Computed values

Calculations on the band of the Hf-O stretch of O bonded to Hf (one mode per cell) at the reacting site after the step O-HfCl3* + O → O-HfOCl2* + Cl (earlier: HfCl4 binds at O-H and loses Cl as HCl) on α-cristobalite SiO₂(101) surface with 4.9 single silanol groups per nm² (1.6 nm² cell) with rev-vdW-DF2 (remark: not checked against measurements; the product may have lower forms) yield an infrared intensity (per cell, field normal to the surface) of 11 km/mol.